Simulation summary

1. [Ru(CH₄N₂S)(H₂O)₅]³⁺(aq), octahedral, doublet, ligand bound by 1 S; ligand, in any protonation state: thiourea: ωB97M-V/SMD//B3LYP-D4 with no outer waters Wiberg bond order between ruthenium and the coordinating sulfur of the ligand 0.89, lowest Wiberg index between ruthenium and an aqua ligand 0.27, highest Wiberg bond index (WBI) between Ru and a coordinated water molecule 0.37